Relaxed structures from a DFT study of randomly placed Mo atoms on Ti sites in TiN (Fm-3m); 2.9 per 100 lattice sites, or 6% of the Ti sites

They can include metastable forms, forms that only their symmetry keeps from distorting, and reference structures, such as a clean host or a free molecule. Many lattices were held, and may come from another functional. Learned potentials proposed many of the starting structures, and made any amorphous part.

A periodic cell (6 Mo, 104 N and 98 Ti atoms), relaxed in PBEsol with the lattice free:
208
Lattice="6.3285 -8.4336 6.3296 -10.5303 -6.315 -0.0035 4.2137 -6.3235 -10.5414" pbc="T T T"
N -4.201 -14.796 -8.432
Mo -4.223 -12.625 -8.428
N -2.058 -12.647 -8.447
Ti 0.034 -12.638 -8.442
N -4.197 -10.469 -8.438
Ti -2.1 -10.537 -8.43
N -0.004 -10.527 -8.442
Ti 2.091 -10.539 -8.433
N -2.104 -8.423 -8.432
Ti 0 -8.419 -8.43
N 2.107 -8.432 -8.432
Ti 4.229 -8.423 -8.424
Ti 2.056 -6.324 -8.419
N 4.147 -6.336 -8.445
Ti -0.004 -14.715 -6.361
Ti 2.093 -8.41 -6.36
Mo -2.153 -16.796 -6.335
N 0.024 -16.844 -6.313
Ti -4.176 -14.777 -6.343
N 2.112 -14.757 -6.321
N -2.095 -14.665 -6.326
Ti 2.127 -12.655 -6.319
N 4.219 -12.651 -6.326
N -4.209 -12.647 -6.268
Ti -2.128 -12.611 -6.337
N 0.002 -12.635 -6.319
Ti 6.303 -12.637 -6.315
Ti 0.022 -10.559 -6.335
N -6.318 -10.533 -6.32
Ti -4.219 -10.529 -6.341
N -2.108 -10.536 -6.326
N 2.116 -10.534 -6.32
Ti 4.189 -10.543 -6.324
N 6.244 -10.547 -6.318
N -0.009 -8.475 -6.323
N -4.211 -8.425 -6.325
Ti -2.12 -8.434 -6.333
N 4.224 -8.431 -6.322
Mo 0.02 -6.322 -6.328
N 2.174 -6.323 -6.314
Ti 4.256 -6.326 -6.334
Ti 2.1 -4.229 -6.332
N 0.005 -14.755 -4.273
Ti 6.331 -14.747 -4.276
N 2.105 -8.424 -4.273
N 0.013 -18.966 -4.179
Ti 2.105 -18.97 -4.203
N -2.087 -16.858 -4.172
Ti 0.013 -16.858 -4.201
N 2.11 -16.863 -4.216
Ti 4.219 -16.867 -4.204
N 6.331 -16.863 -4.213
N -4.202 -14.752 -4.232
Ti -2.086 -14.766 -4.231
Ti 2.101 -14.758 -4.222
N 4.217 -14.753 -4.211
N 8.442 -14.752 -4.214
Ti -4.196 -12.647 -4.17
N -2.09 -12.647 -4.215
Ti 0.01 -12.648 -4.193
N 2.11 -12.644 -4.214
Ti 4.213 -12.642 -4.205
N 6.332 -12.643 -4.209
Ti 8.445 -12.642 -4.215
Ti -6.318 -10.538 -4.208
N -4.206 -10.527 -4.225
Ti -2.095 -10.525 -4.215
N 0.006 -10.53 -4.21
Ti 2.099 -10.521 -4.201
N 4.215 -10.536 -4.206
Ti 6.341 -10.54 -4.22
N -6.321 -8.424 -4.225
Ti -4.211 -8.414 -4.221
N -2.098 -8.419 -4.226
Ti 0.008 -8.418 -4.22
Ti 4.207 -8.433 -4.222
N -4.206 -6.318 -4.221
Ti -2.091 -6.318 -4.222
N 0.006 -6.328 -4.166
Ti 2.098 -6.329 -4.21
N 4.21 -6.329 -4.215
Ti 0.006 -4.233 -4.219
N 2.105 -4.224 -4.225
N 6.33 -14.756 -2.169
Ti 0.036 -19.021 -2.078
N 0.005 -16.925 -2.106
Ti -2.088 -16.848 -2.072
Ti 2.101 -16.804 -2.105
Ti -4.201 -14.753 -2.12
Mo -0.003 -14.767 -2.114
N -2.148 -14.743 -2.112
N 2.172 -14.749 -2.109
Ti 4.278 -14.75 -2.089
Ti 2.112 -12.697 -2.106
Ti 6.324 -12.659 -2.095
N -4.205 -12.634 -2.112
Ti -2.094 -12.636 -2.108
N 0.006 -12.596 -2.105
N 4.222 -12.644 -2.101
N 8.436 -12.647 -2.105
N 2.115 -10.603 -2.106
N -6.316 -10.536 -2.114
Ti -4.212 -10.519 -2.114
N -2.096 -10.536 -2.11
Ti 0.026 -10.49 -2.099
Ti 4.209 -10.531 -2.095
N 6.326 -10.547 -2.112
N -8.418 -8.42 -2.11
Ti -6.299 -8.435 -2.111
N -4.209 -8.422 -2.105
Ti -2.135 -8.433 -2.114
N -0.048 -8.422 -2.111
Mo 2.11 -8.446 -2.115
N 4.267 -8.427 -2.11
N -6.322 -6.321 -2.106
Ti -4.204 -6.322 -2.112
N -2.101 -6.317 -2.113
Ti 0.007 -6.323 -2.068
N 2.112 -6.284 -2.113
Ti 4.212 -6.32 -2.104
Ti -2.12 -4.203 -2.115
N 0 -4.215 -2.113
Ti 2.11 -4.194 -2.117
Ti 0.003 -2.135 -2.101
Ti -4.204 -12.649 -0.054
N -2.088 -16.857 0.002
Ti 0.029 -16.854 -0.013
Ti 2.078 -14.754 0.004
N 4.179 -14.751 0.009
N -4.202 -14.748 0.013
Ti -2.08 -14.741 0.011
N -2.09 -12.643 0.004
Ti 0.014 -12.635 -0.014
N 2.115 -12.643 0.002
Ti 4.221 -12.639 0.002
N 6.326 -12.594 0.008
Ti -6.322 -10.53 -0.04
N -4.206 -10.532 0.005
Ti -2.094 -10.538 -0.005
N 0.01 -10.533 0.001
Ti 2.108 -10.523 -0.006
N 4.212 -10.535 0
Ti 6.319 -10.508 -0.006
Ti -8.424 -8.425 0.013
N -6.322 -8.415 0.006
Ti -4.215 -8.422 0.016
N -2.1 -8.425 0.003
Ti 0.015 -8.438 -0.001
Ti 4.208 -8.437 0.001
N -8.425 -6.317 -0.048
Ti -6.328 -6.306 -0.02
N -4.211 -6.319 -0.005
Ti -2.097 -6.317 -0.008
N 0.008 -6.331 0.003
Ti 2.112 -6.325 -0.012
N 4.213 -6.328 0.004
N -6.323 -4.213 0.007
Ti -4.207 -4.22 0
N -2.102 -4.216 0
Ti 0.009 -4.219 -0.005
N 2.107 -4.218 0.009
Ti -2.1 -2.112 0.015
N 0.004 -2.102 0.009
N 0.005 -14.745 0.053
N 2.112 -8.425 0.052
N -4.206 -12.636 2.045
Ti -2.107 -16.862 2.096
Ti -4.21 -14.718 2.143
N -2.102 -14.744 2.108
Ti 2.121 -12.655 2.109
N 4.228 -12.652 2.106
Ti -2.116 -12.63 2.125
N 0.004 -12.642 2.102
Ti -4.216 -10.553 2.13
N -6.307 -10.533 2.053
N -2.107 -10.536 2.108
Ti 0.011 -10.538 2.106
N 2.118 -10.539 2.105
Ti 4.229 -10.545 2.098
N 6.326 -10.537 2.112
Ti -6.311 -8.442 2.119
N -4.213 -8.437 2.107
Ti -2.109 -8.438 2.117
N 0.004 -8.43 2.106
N 4.225 -8.424 2.108
N -2.103 -6.324 2.106
Ti -0.011 -6.322 2.09
N 2.117 -6.322 2.11
Ti 4.236 -6.311 2.127
Ti 2.137 -4.252 2.136
N 0.004 -4.212 2.104
Ti 0.009 -14.748 2.156
Ti 2.12 -8.418 2.158
Ti -2.124 -14.731 4.19
Mo -4.151 -12.704 4.2
N -2.023 -12.632 4.23
Ti 0.034 -12.637 4.219
N 2.115 -12.648 4.222
Ti -2.081 -10.536 4.216
N 0.009 -10.531 4.219
Ti 2.105 -10.544 4.217
N 4.216 -10.543 4.221
Ti 4.227 -8.461 4.213
N 6.315 -8.516 4.231
Ti 0.009 -8.43 4.215
N 2.117 -8.428 4.216
N 4.199 -6.341 4.223
Ti -4.195 -14.738 6.312

A periodic cell (6 Mo, 104 N and 98 Ti atoms), relaxed in PBEsol with the lattice free:
208
Lattice="-10.5295 0.0025 -6.3115 -4.2215 8.43 8.428 4.2218 8.4374 -8.4352" pbc="T T T"
Ti -4.201 8.417 -12.657
N -6.309 8.44 -12.636
N 0.006 8.437 -10.586
N -8.418 4.276 -10.526
N -6.316 6.328 -10.528
Ti -4.21 6.337 -10.491
Ti -6.309 8.433 -10.524
N -4.202 8.442 -10.542
Ti -2.098 8.434 -10.533
N -6.315 10.544 -10.53
Ti -4.199 10.547 -10.54
N -8.429 10.64 -8.511
Ti -8.414 4.187 -8.431
N -6.318 4.222 -8.427
N -8.424 6.323 -8.414
Ti -6.329 6.325 -8.416
N -4.201 6.324 -8.422
Ti -2.073 6.339 -8.428
N -6.261 8.439 -8.419
Ti -4.212 8.445 -8.42
N -2.155 8.439 -8.432
Mo -0.007 8.417 -8.429
N 2.164 8.447 -8.442
Mo -8.401 8.507 -8.371
Ti -6.354 10.542 -8.41
Ti -2.078 10.54 -8.432
N -4.211 10.551 -8.433
Ti -8.437 12.723 -8.432
N -6.321 12.655 -8.42
Ti 2.103 8.432 -6.368
Mo -8.418 10.436 -6.391
N -6.314 2.103 -6.32
Ti -8.429 2.171 -6.28
N -8.42 4.219 -6.317
Ti -6.306 4.216 -6.313
N -4.207 4.22 -6.318
Ti -2.103 4.217 -6.316
Ti -8.426 6.261 -6.297
N -6.315 6.334 -6.315
Ti -4.203 6.321 -6.336
N -2.097 6.327 -6.324
Ti 0.005 6.346 -6.327
N 2.109 6.325 -6.325
N -4.213 8.432 -6.312
Ti -2.08 8.433 -6.333
N 0.01 8.444 -6.267
Ti -10.512 8.452 -6.326
Ti -6.353 8.459 -6.325
Ti -4.17 10.543 -6.327
N -2.093 10.543 -6.323
Ti -0.01 10.548 -6.331
N 2.104 10.546 -6.335
N -6.265 10.551 -6.321
N -8.422 12.614 -6.318
Ti -10.526 12.652 -6.282
Ti -6.321 12.654 -6.318
N -4.208 12.652 -6.324
Ti -2.093 12.653 -6.323
Mo -8.438 14.794 -6.338
N -6.272 14.754 -6.322
Ti -10.48 16.848 -6.314
N -8.427 8.329 -6.24
Ti 2.1 10.568 -4.282
Ti -10.532 2.11 -4.208
N -8.419 2.099 -4.2
Ti -6.297 2.106 -4.209
N -4.213 2.113 -4.212
N -10.533 4.217 -4.211
Ti -8.426 4.216 -4.203
N -6.316 4.217 -4.208
Ti -4.209 4.229 -4.199
N -2.101 4.221 -4.217
Ti 0.007 4.208 -4.204
Ti -10.527 6.325 -4.203
N -8.42 6.327 -4.201
Ti -6.315 6.326 -4.214
N -4.213 6.327 -4.219
Ti -2.107 6.34 -4.216
N 0.005 6.316 -4.217
Ti 2.112 6.35 -4.222
N -10.535 8.436 -4.209
Ti -8.434 8.436 -4.153
N -6.32 8.434 -4.218
Ti -4.207 8.43 -4.206
N -2.103 8.441 -4.223
Ti 0.007 8.402 -4.175
N 2.113 8.45 -4.237
Ti -10.538 10.537 -4.196
N -8.43 10.544 -4.205
Ti -6.328 10.542 -4.226
N -4.212 10.54 -4.218
Ti -2.098 10.545 -4.211
N 0.003 10.501 -4.218
Ti -4.243 12.647 -4.225
N -10.528 12.651 -4.207
Ti -8.416 12.666 -4.202
N -6.324 12.653 -4.218
N -2.142 12.651 -4.22
Mo 0.031 12.667 -4.212
Ti -10.532 14.767 -4.213
N -8.423 14.758 -4.168
Ti -6.315 14.761 -4.223
N -4.211 14.759 -4.21
N -6.312 2.105 -2.099
Ti -4.207 2.098 -2.1
N -2.107 2.108 -2.1
Ti 0 2.11 -2.115
N -12.573 4.215 -2.102
Ti -10.5 4.216 -2.095
N -8.425 4.214 -2.096
Ti -6.335 4.22 -2.102
N -4.216 4.213 -2.108
Ti -2.101 4.218 -2.12
N 0.008 4.217 -2.11
N -10.534 6.332 -2.097
Ti -8.416 6.314 -2.107
N -6.314 6.327 -2.101
Ti -4.209 6.323 -2.112
N -2.105 6.325 -2.106
Ti 0.002 6.322 -2.106
N -12.636 8.386 -2.092
Ti -10.547 8.445 -2.101
N -8.429 8.428 -2.093
Ti -6.312 8.431 -2.106
N -4.216 8.433 -2.109
Ti -2.131 8.431 -2.114
N -0.034 8.442 -2.1
N -10.486 10.547 -2.097
Ti -8.399 10.543 -2.077
N -6.321 10.539 -2.11
Ti -4.223 10.55 -2.117
N -2.096 10.547 -2.118
Ti 0.028 10.552 -2.107
Ti -10.533 12.655 -2.112
N -8.428 12.652 -2.104
Ti -6.324 12.651 -2.11
N -4.212 12.656 -2.113
Ti -2.098 12.66 -2.12
N 0.002 12.656 -2.055
N -6.315 14.76 -2.108
Ti -4.207 14.766 -2.104
N -2.104 14.761 -2.114
Ti 0.003 14.758 -2.111
N -12.645 6.335 -0.057
N -4.21 2.148 0
Ti -2.11 2.118 0.019
N -0.004 2.101 -0.006
Ti -8.428 4.225 0.014
N -6.316 4.209 0.005
Ti -4.207 4.249 -0.036
N -2.106 4.215 -0.005
Ti -0.003 4.22 -0.015
Ti -10.538 6.325 0.015
N -8.429 6.326 0.005
Ti -6.323 6.32 0.006
N -4.216 6.335 0.002
Ti -2.104 6.312 0.004
N -0.001 6.33 -0.001
Ti -12.638 8.411 0.015
N -10.54 8.436 0.009
Ti -8.434 8.428 0.001
N -6.32 8.431 0.005
Ti -4.212 8.444 -0.007
N -2.1 8.426 0.002
N -12.643 10.528 0.048
Ti -10.54 10.547 0.002
N -8.428 10.538 0.01
Ti -6.318 10.543 0
N -4.218 10.536 0.003
Ti -2.129 10.537 -0.039
N -0.04 10.545 -0.004
Ti -8.436 12.639 -0.003
Ti -4.212 12.606 -0.001
N -6.323 12.655 0.002
N -2.109 12.655 -0.002
N -4.214 14.692 -0.002
N -0.06 14.75 -0.006
Ti -2.143 14.774 -0.004
N -2.11 10.542 2.043
N -4.216 4.212 2.057
Ti -2.115 4.22 2.106
Ti -8.396 6.317 2.118
N -6.318 6.324 2.111
Ti -4.232 6.309 2.12
N -2.116 6.331 2.101
Ti -10.558 8.415 2.116
N -8.436 8.434 2.107
Ti -6.317 8.436 2.119
N -4.213 8.43 2.104
N -12.637 8.506 2.114
Ti -2.108 8.451 2.121
N -6.316 10.54 2.103
Ti -4.205 10.539 2.124
Ti -8.425 10.552 2.106
Ti -2.11 12.637 2.112
N -4.215 12.653 2.112
Ti -6.331 6.318 4.212
Ti -2.129 6.278 4.172
N -4.228 6.389 4.219
N -10.544 8.428 4.222
Ti -8.439 8.43 4.189
N -6.318 8.429 4.222
Ti -4.193 8.484 4.212
Ti -6.366 10.533 4.209
Mo -2.117 10.548 4.197
N -4.276 10.552 4.215
Ti -6.326 8.429 6.327
N -4.213 8.431 6.324

A periodic cell (6 Mo, 104 N and 98 Ti atoms), relaxed in PBEsol with the lattice free:
208
Lattice="-0.0004 -8.4312 8.4303 -4.2193 8.4356 8.4349 -12.6425 -2.1054 -2.1045" pbc="T T T"
N -12.641 -2.106 0.003
Ti -10.549 -2.107 -0.004
N -8.429 -2.108 0.008
Ti -6.318 -2.101 0
Ti -8.419 -0.018 -0.003
Ti -4.222 0.004 0.004
N -12.643 -4.218 2.112
Ti -10.571 -4.215 2.109
N -8.48 -4.204 2.104
Ti -12.636 -2.104 2.121
N -10.535 -2.109 2.106
Ti -8.422 -2.102 2.122
N -6.323 -2.102 2.104
Ti -4.227 -2.114 2.111
N -2.11 -2.107 2.108
N -12.647 0.006 2.113
Ti -10.578 -0.002 2.104
N -8.484 -0.017 2.101
N -4.167 -0.009 2.108
Ti -2.074 0.005 2.105
Mo -6.325 0.082 2.084
Ti -8.398 2.034 2.146
Ti -4.232 2.097 2.119
N -2.116 2.112 2.113
N -8.432 -6.314 4.138
N -12.638 -6.323 4.216
Ti -10.514 -6.319 4.233
Ti -6.368 -6.289 4.207
Ti -12.649 -4.218 4.223
N -10.534 -4.215 4.225
Ti -8.42 -4.218 4.192
Ti -4.221 -4.225 4.215
N -2.113 -4.164 4.22
N -12.648 -2.106 4.22
Ti -10.539 -2.11 4.215
N -8.428 -2.114 4.205
Ti -6.325 -2.116 4.208
N -4.217 -2.112 4.212
Ti -2.096 -2.074 4.216
Ti -12.643 0.005 4.222
N -10.536 0.002 4.215
Ti -8.414 -0.005 4.208
Ti -4.24 -0.004 4.206
N -2.116 0.002 4.219
Ti -14.756 2.113 4.22
N -12.65 2.108 4.222
Ti -10.543 2.11 4.214
N -8.429 2.101 4.224
Ti -6.319 2.115 4.218
N -4.213 2.108 4.218
Ti -2.099 2.097 4.21
N -14.757 4.219 4.222
Ti -12.652 4.212 4.219
N -10.54 4.211 4.216
N -2.112 4.215 4.219
N -6.323 -4.209 4.29
N -6.322 -0.004 4.253
Ti -8.429 4.21 4.272
N -8.434 -8.506 6.333
N -12.634 -8.432 6.323
Ti -10.521 -8.41 6.329
Mo -8.432 -6.373 6.278
Ti -12.685 -6.319 6.329
N -10.592 -6.316 6.329
N -6.273 -6.318 6.333
Ti -4.179 -6.322 6.308
Ti -0.012 -6.319 6.318
N -12.636 -4.211 6.326
Ti -10.524 -4.216 6.338
N -8.435 -4.184 6.331
N -4.214 -4.214 6.324
Ti -2.105 -4.22 6.315
N -14.751 -2.101 6.329
Ti -12.645 -2.104 6.324
N -10.54 -2.11 6.329
Ti -8.432 -2.06 6.264
N -6.321 -2.107 6.328
Ti -4.211 -2.104 6.318
N -2.109 -2.108 6.325
Ti -14.746 0 6.322
N -12.65 0.006 6.324
Ti -10.555 -0.008 6.325
N -8.433 0.013 6.316
N -4.21 0.005 6.32
Ti -2.114 0.003 6.336
N -14.751 2.109 6.326
Ti -12.639 2.119 6.34
N -10.539 2.108 6.329
Ti -8.436 2.1 6.322
N -6.324 2.117 6.324
Ti -4.22 2.109 6.319
N -2.11 2.111 6.323
Ti -14.754 4.216 6.321
N -12.652 4.219 6.331
Ti -10.549 4.224 6.299
N -8.431 4.22 6.334
Ti -6.311 4.236 6.334
N -4.213 4.216 6.327
Ti -12.647 6.298 6.328
Ti -4.221 6.326 6.324
N -2.102 -6.326 6.376
Ti -6.343 -4.205 6.365
Ti -6.307 -0.005 6.36
Ti -8.427 6.333 6.354
N -8.432 -2.01 8.345
Ti -12.639 -8.42 8.43
N -10.53 -8.422 8.429
N -6.324 -8.43 8.369
N -2.111 -8.433 8.427
N -12.633 -6.319 8.436
Ti -10.511 -6.31 8.428
N -4.223 -6.322 8.435
Ti -12.683 -4.213 8.436
N -10.581 -4.211 8.442
N -6.267 -4.218 8.434
Ti -4.169 -4.209 8.44
N -2.107 -4.213 8.431
Ti -14.759 -2.091 8.432
N -12.634 -2.103 8.43
Ti -10.502 -2.126 8.438
Ti -6.361 -2.108 8.442
N -4.223 -2.1 8.431
Ti -2.101 -2.093 8.428
N -14.756 0.006 8.434
Ti -12.647 0 8.427
N -10.54 0.002 8.431
N -6.324 0.003 8.439
Ti -4.215 0.01 8.436
Ti -8.434 0.064 8.424
Ti -14.77 2.107 8.435
N -12.648 2.116 8.436
Ti -10.542 2.128 8.436
N -8.437 2.122 8.444
Ti -6.32 2.12 8.413
N -4.212 2.11 8.435
N -14.752 4.219 8.434
Ti -12.635 4.227 8.439
N -10.539 4.229 8.405
Ti -8.439 4.209 8.426
N -6.326 4.225 8.444
Ti -4.219 4.213 8.432
N -8.434 6.327 8.445
Ti -6.326 6.333 8.439
N -4.216 6.326 8.433
N -8.425 -6.317 8.464
Ti -6.338 -6.342 8.465
Ti -2.108 -6.332 8.466
Mo -8.424 -4.126 8.523
Ti -12.656 -6.318 10.539
N -10.533 -6.319 10.538
N -6.316 -6.227 10.549
N -12.636 -4.219 10.545
Ti -10.524 -4.193 10.543
Ti -6.368 -4.165 10.514
N -4.221 -4.215 10.546
Ti -2.1 -4.212 10.546
Mo -8.411 -2.165 10.475
N -14.763 -2.101 10.544
Ti -12.684 -2.12 10.531
N -10.579 -2.106 10.54
N -6.259 -2.102 10.54
Ti -4.175 -2.103 10.546
N -2.112 -2.103 10.543
Ti -14.72 -0.001 10.548
N -12.645 0.003 10.545
Ti -10.544 -0.031 10.549
N -8.431 0.021 10.543
Ti -6.335 -0.015 10.532
N -4.224 0.01 10.544
N -10.537 2.025 10.54
N -14.756 2.112 10.549
Ti -12.64 2.132 10.505
N -6.327 2.104 10.497
N -8.378 4.23 10.543
N -4.218 4.218 10.543
Ti -4.219 6.325 10.54
N -8.446 -4.299 10.635
Ti -14.744 -4.209 10.556
Ti -4.218 2.114 10.553
Ti -8.432 2.156 10.558
Mo -10.538 4.148 10.576
Ti -6.289 4.211 10.559
N -6.322 -4.211 12.648
N -12.646 -2.101 12.646
Ti -6.349 -2.129 12.647
N -6.321 -0.044 12.642
Ti -4.219 0.012 12.65
N -8.507 2.122 12.647
Ti -4.228 4.206 12.649
Ti -4.214 -4.206 12.651
Ti -14.754 -2.1 12.656
Ti -10.535 -2.125 12.652
N -8.439 -2.096 12.657
N -4.219 -2.099 12.652
N -14.761 0.009 12.658
Ti -12.654 0.022 12.673
N -10.537 0.008 12.654
Ti -8.414 0.041 12.667
Mo -6.353 2.115 12.651
N -4.179 2.11 12.651
Ti -10.559 0.01 14.732
Ti -6.318 0.002 14.745
N -14.759 -2.098 14.759
N -10.537 -2.101 14.756
N -6.324 -2.098 14.756
N -8.433 0.007 14.76
N -4.219 0.006 14.755
Ti -4.224 0.002 16.858
